Relaxed structures from a DFT study of interstitial C near the interface of amorphous Al2O3 on amorphous InGaZn4O7

They can include metastable forms and reference structures, such as a clean host or a free molecule. Learned potentials proposed many of the starting structures, and made any amorphous part.

A periodic cell (Al52CGa11In11O155Zn44), relaxed in HSE06:
274
Lattice="11 0 0 0 11 0 0 0 25.5228" pbc="T T T"
Zn 0.508 1.026 0.136
Al 3.75 1.396 0.104
O 5.545 3.867 0.148
Zn 3.571 4.253 0.172
O 2.414 0.325 0.328
Al 10.85 4.344 0.334
O 8.969 8.157 0.394
Zn 5.27 8.735 0.403
Ga 6.735 0.532 0.505
O 7.045 9.743 0.564
O 3.352 8.76 0.682
Zn 10.697 7.613 0.791
In 7.859 5.748 0.87
Zn 8.758 2.507 1.132
O 3.141 5.748 1.274
O 6.132 7.322 1.495
O 4.033 2.027 1.727
O 10.468 1.554 1.816
O 6.927 1.407 2.076
O 0.126 4.412 2.097
O 7.831 4.005 2.203
O 0.946 7.612 2.238
In 7.87 8.484 2.183
In 5.815 3.226 2.307
Zn 1.54 5.735 2.442
Zn 4.574 6.574 2.359
Zn 2.486 8.876 2.535
O 8.842 6.571 2.592
Zn 10.723 10.942 2.82
Ga 3.1 0.97 2.986
O 9.63 9.357 3.093
O 1.74 10.646 3.058
Zn 0.402 2.769 3.151
O 4.922 4.912 3.304
O 3.863 7.936 3.625
Zn 10.609 7.723 3.695
O 7.042 9.626 3.667
O 4.466 0.047 3.787
Zn 6.397 0.668 3.835
O 2.241 2.41 3.832
In 9.003 4.815 3.768
O 5.61 2.56 4.385
O 2.046 5.481 4.407
Zn 5.359 8.963 4.427
In 3.503 3.856 4.617
O 10.304 3.422 4.719
Ga 8.722 10.034 4.678
O 10.357 0.2 4.834
Zn 5.802 5.742 4.858
O 1.005 8.4 4.996
O 10.004 6.331 5.097
Zn 2.69 7.32 5.088
Zn 1.143 10.358 5.07
O 7.728 0.45 5.391
O 7.618 5.038 5.351
O 6.418 7.397 5.566
Zn 4.29 0.483 5.684
In 0.496 4.873 5.731
O 8.985 8.666 5.89
Zn 9.47 1.564 5.973
Ga 8.18 6.888 5.97
O 4.678 4.656 6.083
O 2.447 0.204 6.228
In 6.477 3.227 6.213
O 5.115 9.759 6.179
O 1.854 3.577 6.686
In 10.81 7.981 6.7
O 3.313 7.716 6.874
Zn 6.648 10.82 6.917
O 5.384 1.46 7.018
Zn 1.542 1.655 7.019
O 8.224 2.472 7.173
Zn 5.37 8.154 7.238
O 0.618 6.16 7.448
Zn 2.81 9.582 7.458
O 10.741 1.466 7.635
O 0.834 9.382 7.725
O 8.765 6.901 7.786
Zn 4.702 5.13 7.97
O 6.263 4.041 8.215
Zn 2.367 6.809 8.271
O 6.768 9.638 8.445
Ga 1.991 3.826 8.538
O 5.629 6.761 8.542
Zn 4.254 1.181 8.572
Zn 9.735 2.86 8.577
Zn 0.07 10.841 8.689
Zn 7.021 2.374 8.824
O 2.583 2.117 8.924
Zn 7.322 5.628 8.859
O 3.868 10.298 8.947
Zn 10.266 5.716 8.957
O 3.142 5.104 9.13
In 8.333 8.523 9.158
O 0.412 4.002 9.429
O 8.801 4.465 9.367
O 9.513 10.13 9.722
O 5.702 1.402 9.935
O 2.445 7.682 9.935
O 8.58 2.034 10.101
Zn 5.702 10.237 10.094
O 10.486 7.105 10.285
O 1.191 10.97 10.307
O 7.544 7.098 10.434
Zn 5.529 7.282 10.401
In 2.858 9.605 10.699
Ga 8.568 0.364 10.847
In 2.171 1.688 10.999
Ga 8.428 3.671 11.119
Ga 1.115 7.246 11.086
Zn 3.476 5.096 11.213
O 4.775 8.842 11.266
Ga 5.415 2.446 11.405
O 6.61 3.871 11.37
Zn 0.402 4.385 11.391
Zn 10.795 9.975 11.416
O 7.174 10.376 11.378
O 3.724 3.174 11.559
Zn 9.006 6.939 11.719
O 3.504 0.305 11.833
O 9.598 4.928 11.854
O 4.943 6.129 11.936
O 1.708 5.739 12.068
O 1.195 8.802 12.056
O 9.782 0.408 12.207
O 0.736 2.642 12.162
O 9.386 8.624 12.661
Zn 6.458 5.286 12.77
O 8.462 2.631 12.905
Zn 4.703 7.821 12.977
Zn 7.726 9.546 13.027
O 5.637 1.603 13.145
Ga 10.192 1.968 13.133
Al 4.121 0.505 13.438
O 7.969 6.197 13.64
Zn 0.006 8.56 13.688
Zn 9.643 5.266 13.799
O 2.986 7.499 13.887
Zn 4.293 3.237 14.031
Al 1.982 6.039 14.013
Ga 7.106 2.416 14.113
Zn 1.575 2.669 14.141
O 6.293 8.261 14.14
O 2.737 4.418 14.235
O 0.2 6.65 14.215
O 3.194 1.636 14.309
O 6.158 4.051 14.335
O 0.202 1.233 14.427
O 10.547 3.724 14.368
O 4.199 9.949 14.352
O 7.178 10.563 14.625
O 1.22 9.595 14.852
Al 7.534 7.272 14.988
Al 2.832 8.879 14.954
Al 5.753 9.7 15.267
Al 0.349 10.975 15.551
O 7.767 1.843 15.759
O 8.997 7.812 15.827
Al 8.095 0.14 15.97
O 4.351 5.688 16.048
O 1.78 5.956 15.97
Al 0.155 6.667 16.03
O 9.694 10.403 15.952
Al 10.746 3.77 16.083
Al 2.949 4.43 16.134
Al 5.863 4.723 16.055
O 1.482 3.243 16.238
O 4.566 3.232 16.163
O 6.873 6.315 16.312
O 5.288 0.126 16.555
O 10.037 5.4 16.552
O 3.147 8.348 16.598
O 6.271 8.836 16.73
O 7.348 4.098 16.946
Al 9.706 8.933 16.936
O 0.291 8.137 17.042
O 0.885 0.493 17.061
Al 4.817 1.755 17.092
O 9.851 2.825 17.182
Al 3.505 6.469 17.443
Al 1.589 1.966 17.472
Al 7.97 2.518 17.502
Al 8.429 5.396 17.459
O 7.686 10.931 17.699
Al 1.866 8.575 17.813
O 3.251 1.514 17.92
O 3.032 4.711 17.929
Al 6.391 7.443 17.865
Al 6.024 10.21 17.975
O 6.14 2.303 18.202
O 4.988 6.556 18.508
O 7.79 6.614 18.632
O 2.376 7.146 18.642
O 9.426 9.346 18.635
O 2.161 9.966 18.798
O 1.052 2.892 18.873
O 8.832 1.804 19.011
Al 10.173 3.029 19.037
O 9.064 4.462 18.98
O 5.935 8.808 19.116
Al 8.879 0.05 19.178
Al 3.256 0.285 19.19
O 5.013 0.097 19.308
Al 2.388 4.106 19.419
Al 5.665 3.131 19.662
O 6.375 4.706 20.033
Al 9.866 8.309 19.993
O 3.856 3.158 20.092
O 1.12 5.227 20.092
Al 8.215 5.513 20.12
O 0.614 8.338 20.088
Al 5.146 5.957 20.167
Al 1.949 6.911 20.342
O 10.605 0.093 20.357
Al 1.137 10.021 20.38
O 9.585 6.686 20.465
O 7.691 10.875 20.485
Al 4.917 8.698 20.561
O 2.371 0.358 20.723
Al 6.051 0.372 20.832
O 3.527 5.68 20.753
O 10.52 2.997 20.893
O 3.184 8.393 20.973
O 5.849 2.103 21.084
O 5.738 7.252 21.297
O 8.915 8.844 21.416
Al 0.439 4.386 21.468
Al 10.72 1.402 21.617
O 5.228 10.021 21.643
Al 4.238 2.65 21.795
O 8.264 5.453 21.924
O 2.046 3.787 22.121
Al 8.403 10.452 22.099
O 1.695 6.669 22.18
Al 9.024 7.146 22.153
O 1.076 9.764 22.305
Al 2.39 0.251 22.491
O 9.223 1.096 22.469
Al 3.141 5.372 22.534
O 3.954 1.147 22.67
Al 2.608 8.269 22.698
O 4.596 4.102 22.778
O 6.844 0.32 22.907
O 1.084 1.464 22.863
O 10.624 4.861 22.985
Al 5.695 7.363 23.092
O 10.395 7.533 23.239
O 3.945 7.04 23.332
O 7.435 3.339 23.413
Al 5.11 10.613 23.367
Al 7.901 1.643 23.492
Al 8.783 4.65 23.503
O 3.247 9.924 23.543
O 7.767 7.395 23.608
Al 10.803 9.248 23.585
Al 1.712 3.064 23.748
Al 0.661 6.309 23.701
O 9.042 9.826 23.692
O 6.247 5.851 23.918
Al 5.913 4.103 23.962
O 5.873 8.931 23.991
O 2.267 5.167 24.149
C 7.619 6.116 24.269
O 1.658 8.047 24.294
O 3.169 2.697 24.666
Al 7.933 8.906 24.701
O 0.431 10.082 25.038
O 5.145 0.469 25.051
O 0.592 2.945 25.098
Al 2.224 9.696 25.117
O 8.121 1.359 25.189
Zn 2.933 6.878 25.244
O 9.19 4.105 25.334
O 0.187 5.998 25.402

A periodic cell (Al52Ga11In11O155Zn44), relaxed in r2SCAN:
273
Lattice="11 0 0 0 11 0 0 0 25.5228" pbc="T T T"
Al 3.732 1.459 0.133
O 8.353 7.506 0.112
O 2.349 0.417 0.243
Al 10.681 4.394 0.312
In 7.178 5.551 0.323
Zn 2.141 7.059 0.419
Zn 5.065 8.636 0.443
Ga 6.728 0.508 0.522
O 5.567 4.257 0.579
O 7.111 9.734 0.603
O 3.192 8.862 0.815
Zn 10.136 7.162 0.896
O 2.972 5.654 1.383
O 5.978 7.178 1.428
Zn 8.653 2.301 1.457
O 10.447 1.533 1.777
O 4.071 1.948 1.785
O 6.944 1.361 2.136
O 7.859 3.995 2.108
O 10.894 4.401 2.098
O 0.865 7.537 2.083
In 7.718 8.341 2.119
In 5.771 3.249 2.411
Zn 4.447 6.455 2.386
Zn 1.403 5.614 2.578
O 9.057 6.718 2.59
Zn 2.365 8.871 2.662
Zn 10.715 10.902 2.769
O 9.523 9.391 2.929
Ga 3.072 0.941 3.003
Zn 0.354 2.714 3.142
O 1.682 10.653 3.083
O 4.82 4.902 3.462
In 9.021 4.843 3.627
Zn 10.533 7.755 3.613
O 3.793 7.881 3.635
O 6.945 9.494 3.653
Zn 6.337 0.578 3.823
O 2.178 2.391 3.82
O 4.42 10.967 3.808
O 5.541 2.476 4.432
O 1.941 5.431 4.468
Zn 5.244 8.945 4.452
Ga 8.662 9.981 4.579
O 10.238 3.342 4.695
In 3.412 3.813 4.726
O 10.31 0.147 4.792
Zn 5.708 5.771 4.933
O 0.965 8.371 4.872
O 9.98 6.26 5.138
Zn 2.63 7.248 5.093
Zn 1.083 10.344 5.146
O 7.579 5.027 5.238
O 7.678 0.387 5.339
O 6.387 7.38 5.643
Zn 4.335 0.546 5.679
In 0.387 4.782 5.786
O 8.973 8.61 5.781
Zn 9.464 1.548 5.893
Ga 8.167 6.835 5.941
O 2.483 0.224 6.189
In 6.497 3.241 6.183
O 4.655 4.604 6.167
O 5.042 9.748 6.22
In 10.796 7.93 6.632
O 1.867 3.545 6.674
O 3.304 7.678 6.845
Zn 6.659 10.762 6.895
Zn 1.549 1.617 7.027
O 5.446 1.438 7.059
O 8.246 2.448 7.123
Zn 5.391 8.139 7.274
Zn 2.889 9.575 7.377
O 0.629 6.136 7.466
O 0.845 9.438 7.527
O 10.742 1.455 7.601
O 8.775 6.882 7.766
Zn 4.723 5.075 8.036
O 6.311 4.016 8.228
Zn 2.393 6.776 8.251
O 6.78 9.584 8.425
Zn 9.734 2.845 8.53
Ga 2.014 3.807 8.533
Zn 4.265 1.145 8.566
O 5.62 6.732 8.569
Zn 0.092 10.811 8.632
Zn 7.016 2.292 8.758
O 2.611 2.096 8.915
Zn 7.339 5.613 8.865
Zn 10.284 5.706 8.947
O 3.889 10.264 8.932
O 3.148 5.088 9.166
In 8.372 8.489 9.172
O 8.835 4.452 9.338
O 0.431 3.968 9.423
O 9.551 10.12 9.696
O 5.715 1.364 9.936
O 2.423 7.68 9.898
O 8.581 2.015 10.056
Zn 5.72 10.202 10.071
O 10.458 7.123 10.265
O 1.199 10.952 10.261
O 7.551 7.056 10.445
Zn 5.541 7.263 10.415
In 2.874 9.586 10.689
Ga 8.586 0.351 10.815
In 2.173 1.679 10.989
Ga 8.444 3.654 11.082
Ga 1.101 7.241 11.06
Zn 3.484 5.092 11.223
O 6.626 3.884 11.34
O 4.795 8.827 11.274
O 7.207 10.326 11.339
Ga 5.444 2.447 11.381
Zn 0.426 4.371 11.369
Zn 10.819 9.979 11.4
O 3.747 3.169 11.582
Zn 9.008 6.924 11.74
O 3.497 0.289 11.834
O 9.622 4.907 11.836
O 4.954 6.114 11.958
O 1.203 8.793 12.045
O 1.711 5.742 12.051
O 9.795 0.4 12.188
O 0.75 2.641 12.176
O 9.397 8.617 12.67
Zn 6.494 5.282 12.757
O 8.46 2.607 12.866
Zn 4.747 7.812 12.991
Zn 7.749 9.562 13.02
O 5.656 1.593 13.125
Ga 10.193 1.963 13.131
Al 4.142 0.504 13.428
O 8.013 6.198 13.617
Zn 0.023 8.561 13.678
Zn 9.673 5.24 13.778
O 3.007 7.504 13.861
Zn 4.309 3.254 13.97
Al 1.993 6.046 13.992
Ga 7.122 2.401 14.099
Zn 1.589 2.637 14.143
O 6.343 8.274 14.141
O 2.721 4.403 14.207
O 0.206 6.637 14.202
O 3.224 1.636 14.317
O 6.196 4.05 14.32
O 4.24 9.952 14.349
O 0.211 1.207 14.415
O 10.501 3.679 14.393
O 7.211 10.6 14.611
O 1.244 9.585 14.844
Al 2.866 8.882 14.934
Al 7.602 7.278 14.972
Al 5.799 9.716 15.267
Al 0.367 10.958 15.552
O 7.786 1.864 15.761
O 9.085 7.772 15.848
Al 8.127 0.158 15.977
Al 5.891 4.733 16.039
O 4.369 5.69 15.961
O 1.81 5.988 15.954
Al 0.159 6.684 16.028
O 9.708 10.386 15.962
O 4.592 3.238 16.128
Al 10.736 3.73 16.109
Al 2.962 4.418 16.089
O 1.481 3.225 16.236
O 6.907 6.32 16.275
O 5.325 0.129 16.573
O 10.083 5.379 16.583
O 3.202 8.36 16.579
O 6.418 8.881 16.722
O 7.365 4.104 17.008
Al 9.743 8.933 16.974
O 0.895 0.491 17.065
Al 4.829 1.772 17.068
O 0.34 8.155 17.066
O 9.834 2.814 17.25
Al 3.517 6.477 17.354
Al 1.608 1.96 17.498
Al 7.948 2.479 17.538
Al 8.481 5.38 17.481
O 7.732 0.038 17.737
Al 6.414 7.444 17.815
Al 1.928 8.605 17.828
O 3.283 1.52 17.912
O 3.055 4.719 17.866
Al 6.08 10.241 18.003
O 6.132 2.329 18.211
O 5.059 6.444 18.398
O 7.77 6.586 18.621
O 2.465 7.16 18.618
O 9.426 9.379 18.67
O 2.266 10.005 18.798
O 1.076 2.921 18.887
O 8.774 1.884 19.137
Al 10.181 3.051 19.099
O 9.149 4.558 19.077
O 5.892 8.784 19.066
Al 3.346 0.328 19.221
Al 8.93 0.113 19.266
O 5.099 0.116 19.367
Al 2.452 4.158 19.378
Al 5.673 3.079 19.712
O 3.889 3.153 20.03
O 0.723 8.365 20.017
O 1.143 5.247 20.069
Al 8.252 5.648 20.129
Al 5.134 5.964 20.081
Al 10.006 8.477 20.061
O 10.698 0.193 20.254
O 6.41 4.681 20.334
Al 2.025 6.946 20.325
Al 1.241 10.072 20.381
O 3.514 5.678 20.642
O 9.384 6.952 20.555
Al 4.95 8.698 20.573
O 7.737 10.767 20.575
O 2.448 0.426 20.74
Al 6.102 0.359 20.945
O 10.556 2.995 20.95
O 3.217 8.428 20.963
O 5.843 2.095 21.143
O 5.765 7.194 21.187
Al 0.643 4.294 21.428
O 9.546 9.167 21.642
Al 10.762 1.377 21.654
O 5.27 9.98 21.716
Al 4.107 2.704 21.816
O 8.234 5.511 22.041
O 2.252 3.678 22.068
O 1.755 6.708 22.146
Al 9.001 7.388 22.239
O 1.094 9.864 22.265
Al 8.398 10.418 22.257
Al 2.386 0.284 22.53
O 9.278 1.035 22.532
O 4.769 4.221 22.537
Al 6.522 4.605 22.547
Al 3.302 5.459 22.515
O 3.954 1.178 22.727
Al 2.766 8.226 22.749
O 1.101 1.52 22.911
O 10.811 4.861 22.886
O 7.549 8.039 22.931
O 6.84 0.341 22.957
O 7.726 3.346 23.049
Al 5.842 7.386 23.066
O 4.08 7.025 23.167
Al 9.102 4.514 23.285
O 10.37 7.508 23.364
Al 10.688 9.331 23.444
Al 5.064 10.626 23.438
Al 7.926 1.663 23.506
O 3.257 9.928 23.564
Al 0.783 6.384 23.684
Al 1.767 3.223 23.828
O 6.408 5.841 23.835
O 8.969 9.882 23.926
O 2.304 5.117 24.052
O 5.745 8.918 24.172
O 1.757 7.997 24.29
Al 7.689 8.849 24.588
O 3.218 2.823 24.739
O 0.413 10.114 24.904
O 0.437 3.029 25.029
O 5.122 0.484 25.103
O 9.056 4.613 25.058
Al 2.171 9.741 25.102
O 8.013 1.569 25.236
O 0.308 5.994 25.416
Zn 0.444 1.051 25.514
Zn 3.764 4.539 25.48
